First-principles data

compound, symmetry, system, theory, result
hexagonal Ta2CrCN2, P-6m2, -, PET-OMat-S (machine-learned potential), elastic constant C44 140.1 GPa; Poisson's ratio (Hill average) 0.247; longitudinal speed of sound in a polycrystal 6.410 km/s; transverse speed of sound in a polycrystal 3.714 km/s; elastic Debye temperature 564.2 K
cubic lanthanum monoselenide (LaSe), Fm-3m, fixed LaS cell, LDA, elastic constant C44 9.75 GPa; Poisson's ratio (Hill average) 0.359
rhombohedral GaAlS3, R-3, -, SevenNet-l3i5 (machine-learned potential), elastic constant C44 17.88 GPa; Poisson's ratio (Hill average) 0.362; longitudinal speed of sound in a polycrystal 5.979 km/s; transverse speed of sound in a polycrystal 2.782 km/s; elastic Debye temperature 355.2 K
Al2PAs, P-4m2, -, GFN1-xTB (tight binding), elastic constant C44 43.21 GPa; Poisson's ratio (Hill average) 0.294; Vickers hardness (empirical estimate) 4.962 GPa; longitudinal speed of sound in a polycrystal 6.038 km/s; transverse speed of sound in a polycrystal 3.263 km/s; elastic Debye temperature 389.9 K